Computed values

At the GGA-PBEsol level, MgZnGe2O6 (R3) (at the lattice parameters of MgZnSn2O6) shows a K0 of 26 GPa. At the PET-MAD-S 1.6 (machine-learned potential) level, AlB4P5 (R3m) shows a K0 of 141 GPa. According to GGA-PBE, the Li-Ag compound LiAg7 (Fm-3m) has a K0 of 82 GPa. According to LDA, cubic rubidium lead bromide has a K0 of 24 GPa. At the PET-MAD-S 1.6 (machine-learned potential) level, MgHgZn3S5 (R3m) shows a K0 of 66 GPa. At the LDA level, selenium (Pm-3m) (optimized from Pm-3m input geometry) shows a K0 of 87 GPa. As measured, Se (P3121) has a bulk modulus of 7.9 GPa (298 K, isothermal, crystalline). At the PBE+D3(BJ) level, Al2SeS (R3m) shows a K0 of 33 GPa. At the MACE-MPA-0 (machine-learned potential) level, Sc3In3AlN7 (scandium indium aluminum nitride) (Cm) shows a K0 of 181 GPa. At the GGA-PBE level, germanium-III shows a K0 of 52 GPa. In the lab, Ge (P43212) shows a bulk modulus of 76 GPa (Ge-III, st12, pressure derivative fixed at 5, compression). According to MACE-MPA-0 (machine-learned potential), the Ni-Zn compound Ni3Zn (Pm-3m) (at the lattice parameters of Ni3Si) has a K0 of 234 GPa. According to GGA-PBEsol, Zn2STe (P3m1) has a K0 of 60 GPa. According to SevenNet-0 (machine-learned potential), the Mo-Nb-Re compound MoNbRe2 (C2/m) has a K0 of 295 GPa. At the GGA-PBE level, In3PAs2 (I-4m2) shows a K0 of 52 GPa. According to SevenNet-l3i5 (machine-learned potential), Ta6AuCu (Pm-3) has a K0 of 189 GPa. According to CHGNet 0.3.0 (machine-learned potential), CrFe3O6 (R3) has a K0 of 139 GPa. According to PET-MAD-S 1.6 (machine-learned potential), PbSi5Ge6 (P3m1) has a K0 of 70 GPa. According to SevenNet-0 (machine-learned potential), Sn2SiGeO8 (Cmmm) has a K0 of 217 GPa. At the SevenNet-l3i5 (machine-learned potential) level, PtGeNi2Si4 (P2/m) shows a K0 of 141 GPa. At the GGA-PBE level, MgHgSeTe (Pmm2) (on the lattice of CdHgSeTe) shows a K0 of 31 GPa. According to PET-OMAD-S (machine-learned potential), CdTl2SnSb4 (cadmium thallium tin antimonide) (Cm) has a K0 of 38 GPa. At the PET-OMat-S+D3(BJ) (machine-learned potential) level, W4Se5Te3 (Pm) shows a K0 of 51 GPa. At the PET-MAD-S 1.6 (machine-learned potential) level, CsTlBr2 (cesium thallium bromide) (P-3m1) shows a K0 of 15 GPa. According to PET-MAD-S 1.6 (machine-learned potential), TaNb7N8 (Fmm2) has a K0 of 264 GPa. According to MACE-MPA-0 (machine-learned potential), TiAlN2 (titanium aluminum nitride) (P4/mmm) has a K0 of 236 GPa.